First-principles data

Zr(NEtMe)4 adsorbed on α-cristobalite SiO2(101) with 4.9 Si-CH3 per nm², coverage 0.61 per nm², intact
functional: HSE06-D3//r2SCAN+rVV10
remark: not checked against measurements
E_ads (negative for stable adsorption): -0.73 eV

NH3 adsorbed on Si(110), with one H on each top Si atom, coverage 0.80 per nm², intact
functional: ωB97M-V//r2SCAN+rVV10
remark: not checked against measurements
E_ads (negative for stable adsorption): -0.18 eV

Zr(OEt)4 adsorbed on hydroxylated α-Al2O3(0001), with 15.3 bridging OH per nm², coverage 0.73 per nm², intact
functional: rev-vdW-DF2//r2SCAN+rVV10
remark: not checked against measurements; counts from the monomer, though the vapour can be largely dimers
E_ads (negative for stable adsorption): -1.72 eV

TaF5 adsorbed on fluorinated monoclinic HfO2(-111), with 18.3 F per nm², coverage 0.76 per nm², intact
functional: HSE06-D3//r2SCAN+rVV10
remark: not checked against measurements; counts from the monomer, though the vapour can be largely dimers; the surface is metastable, as it has a lower form; a bond of the surface opens
E_ads (negative for stable adsorption): -1.41 eV

TiBr4 adsorbed on Ru(0001) bearing a monolayer H overlayer in fcc hollows, coverage 0.99 per nm², intact
functional: r2SCAN+rVV10
remark: not checked against measurements
E_ads (negative for stable adsorption): -0.58 eV

BH3 on Mo(110) with 8.9 preadsorbed Cl atoms per nm², 1.12 nm² cell
functional: rev-vdW-DF2
remark: this method missed its lab check on clean surfaces; the layer rearranges into a higher form than its reference, and a lower one may exist
adsorption energy (negative values indicate binding): -1.22 eV
E_ads − E_ads(clean surface), positive if weaker: 1.75 eV